- Ga2Te5 (I4/m), +2.25% uniaxial strain along [100]: DFT-r2SCAN volume 33.5 Å³/atom
- CsZnBiF6 (P312): DFT-HSE06 mean electron effective mass 1.01 m_e
- CaF6Mn (R-3m, No. 166), lattice fixed to that of SrMnF6: DFT-r2SCAN largest spin moment on one atom 2.581 μB
- CGe3Si4 (P-4m2, No. 115): DFT-HSE06 volume 18.1 Å³/atom